DFT results

[MACE-MPA-0 (machine-learned potential)] In3AsSb2(11-20) surface [P3m1], 4.5 Å thick film: surface energy = 0.3 J/m²
[EAM (force field)] AgAu(11-20) surface [P-6m2], 10.1 Å thick film: surface energy = 1.1 J/m²